Simulation summary

HSE06 gives Th2Te2BrCl3 (#8) a calculated band gap of 1.6 eV.
r2SCAN+rVV10 gives ReRb$_{2}$Br$_{6}$ (P$\bar{3}$m1, no. 164) a calculated band gap of 1.7 eV.
PBE predicts that WTaTe (P4/nmm, no. 129) has a calculated band gap of 0.0 eV.
HSE06 predicts that Cd$_{3}$LiRbS$_{4}$ (Cm, no. 8) has a calculated band gap of 2.6 eV.
PBE gives LiMn2F6 (C2/c) a calculated band gap of 0.3 eV.
r²SCAN predicts that In$_{2}$NaSb (P2$_{1}$2$_{1}$2$_{1}$, no. 19) has a calculated band gap of 0.3 eV.
HSE06 gives Li7ONTe (Ima2) a calculated band gap of 3.5 eV.
HSE06 predicts that AuKO (I4/mmm, no. 139) has a calculated band gap of 2.8 eV.